First-principles data

HSE06 on r2SCAN geometries run on amorphous InGaZnO4 (cooled at 3 K/ps), O atom (bonded to 1 In, 1 Ga and 2 Zn at 1.87 to 2.32 Å), defect-free, quenched sample 1 (remark: such values missed their lab check; a learned potential made the glass) finished: nuclear quadrupole coupling constant C_Q of ¹⁷O = -2.38 MHz